Calculated properties

Compound & Symmetry & measured & Functional & K$_0$ [GPa] \\
\hline
PbNi2F9 & P321 & - & r2SCAN & 33 \\
bismuth aluminum oxide BiAlO$_4$ & Cmmm & - & r2SCAN & 194 \\
MoSeS & Pnma & - & r²SCAN+D4 & 49 \\
tungsten iron boride WFeB & Pnma & - & r2SCAN & 286 \\
Sc2CuSb4 & P-4m2 & - & r2SCAN & 76 \\
Pr2Mo3O12 & C2/c & - & r2SCAN & 64 \\
Cs2AuBr5 & P4/mmm & - & r²SCAN+rVV10 & 15 \\
titanium tungsten silicide Ti$_2$WSi$_2$ & P4/mbm & - & r2SCAN & 192 \\
Sc$_3$Os$_2$Tl intermetallic & P-3m1 & - & r2SCAN & 137 \\
ScCuGa$_5$ intermetallic & P4/mmm & - & r2SCAN & 86 \\
SrTi2Bi2O & P4/mmm & - & PBEsol & 73 \\
Li2HfSe3 & C2/m & - & r²SCAN+rVV10 & 46 \\
lanthanum zirconium nitride La$_2$ZrN$_3$ & Immm & - & r2SCAN & 150 \\
cadmium titanium selenide Cd$_{31}$TiSe$_{32}$ & Pm-3m & - & r2SCAN & 69 \\
calcium manganese fluoride CaMn$_2$F$_6$ & P4$_2$/mnm & - & r²SCAN+rVV10 & 82 \\
tantalum molybdenum nitride TaMoN & P4/nmm & - & PBEsol & 329 \\
CaSb$_2$Te$_4$ & R-3m & - & r²SCAN+rVV10 & 32 \\
bcc Ta & - & bulk modulus = 194 GPa (bcc, ultrasonic) & r2SCAN & 204 \\
HfRh$_4$In$_3$ intermetallic & P4/mmm & - & r²SCAN+rVV10 & 185 \\
zinc oxide ZnO & F-43m & ZnO (wurtzite, P63mc): bulk modulus = 144 GPa (Voigt average from measured single-crystal stiffnesses) & r2SCAN & 150 \\
thulium bismuth telluride TmBiTe$_3$ & R3m & - & r²SCAN+rVV10 & 31 \\
PdInSb & P42/mmc & - & r²SCAN+rVV10 & 94 \\
Cu$_2$ZnGeTeS$_3$ & Cm & - & r2SCAN & 73 \\
LaNb(PO$_4$)$_2$(SO$_4$) & Cc & - & r²SCAN+rVV10 & 60 \\
Cu$_5$Al intermetallic & P-62m & - & r2SCAN & 156 \\
chromium zirconium oxide CrZr$_{15}$O$_{32}$ & P1 & - & r2SCAN & 224 \\
Sc$_7$Ge$_2$Te$_2$ & Imm2 & - & r²SCAN+rVV10 & 79 \\
scandium niobium antimonide ScNbSb & I4/mmm & - & r²SCAN+rVV10 & 115 \\
Ag$_3$PS$_4$ & Pmn2$_1$ & - & r²SCAN+rVV10 & 54 \\
terbium tin sulfide Tb$_2$SnS$_5$ & Pbam & - & r²SCAN+rVV10 & 89 \\
Ta$_5$Rh intermetallic & C2/m & - & r2SCAN & 223 \\
Bi6O5F8 & P21/c & - & r2SCAN & 68 \\